formula & space group & functional & result \\
\hline
AsSeCl & P3m1 & r2SCAN+rVV10 & electron mass (in the ab plane) 0.24 m_e; electron mass (along c) 1.1 m_e \\
CsPuCl$_{5}$ & C2/c, monoclinic & r2SCAN+rVV10 & electron mass (along c) 8.1 m_e \\
apatite-type Pb$_{5}$(PO$_{4}$)$_{3}$I & - & DFT-r2SCAN & electron mass (in the ab plane) 0.63 m_e; electron mass (along c) 0.46 m_e \\
Sr$_{7}$Mn$_{4}$O$_{13}$ & P2$_{1}$/c, monoclinic & r2SCAN+U & electron mass (at 17° from c) 4.1 m_e; electron mass (at 17° from the normal to the bc plane) 15 m_e \\
Ca2InVO6 & P21/c & DFT-r2SCAN & electron mass (along b) 2.3 m_e; electron mass (at 6° from c) 2.8 m_e; electron mass (at 6° from the normal to the bc plane) 7.3 m_e \\
K2AgPu3O12 & C2/m & DFT-r2SCAN & electron mass (at 20° from the normal to the ab plane) 1.3 m_e; electron mass (along b) 1.6 m_e \\
KSb$_{2}$(PO$_{4}$)(SO$_{4}$)$_{2}$ & P$\bar{1}$, triclinic & DFT-r2SCAN & electron mass (at 15° from a) 0.71 m_e; electron mass (at 18° from [1−11]) 3.8 m_e; electron mass (at 10° from [1−1−1]) 14 m_e \\
C$_{6}$H$_{12}$BO$_{4}$N$_{2}$Br & P1, triclinic & r2SCAN+rVV10 & electron mass (at 4° from the normal to the ab plane) 3.0 m_e; electron mass (at 17° from the normal to the ac plane) 4.2 m_e; electron mass (at 4° from a) 11 m_e \\
Ba2IClF2 & P4mm & r2SCAN+rVV10 & electron mass (in the ab plane) 0.41 m_e; electron mass (along c) 1.1 m_e \\
CeAcBeN$_{3}$ & P2$_{1}$/m, monoclinic & DFT-r2SCAN & electron mass (along b) 0.58 m_e; electron mass (at 12° from c) 0.79 m_e; electron mass (at 12° from the normal to the bc plane) 4.6 m_e \\
BiNbO$_{4}$ & Cmc2$_{1}$, orthorhombic & DFT-r2SCAN & electron mass (along a) 0.45 m_e; electron mass (along c) 1.4 m_e \\
AuF4 & Fdd2 & DFT-r2SCAN & electron mass (along b) 6.0 m_e; electron mass (along a) 9.9 m_e; electron mass (along c) 10 m_e \\
C$_{10}$H$_{6}$N$_{4}$O$_{4}$S$_{2}$ & P2$_{1}$/c, monoclinic & r2SCAN+rVV10 & electron mass (at 5° from a) 3.0 m_e; electron mass (along b) 3.0 m_e; electron mass (at 5° from the normal to the ab plane) 3.7 m_e \\
Ir(SH)S & R3m, rhombohedral & r2SCAN+rVV10 & electron mass (in the ab plane) 0.46 m_e; electron mass (along c) 0.60 m_e \\
BaCrSn$_{2}$F$_{8}$ & P$\bar{1}$, triclinic & r2SCAN+U+rVV10 & electron mass (at 4° from the normal to the ac plane) 0.63 m_e; electron mass (at 5° from the normal to the bc plane) 0.95 m_e; electron mass (at 3° from c) 1.2 m_e \\
KTl$_{2}$CuCl$_{5}$ & Ibam, orthorhombic & r2SCAN+rVV10 & electron mass (along c) 4.4 m_e; electron mass (along b) 6.5 m_e; electron mass (along a) 7.5 m_e \\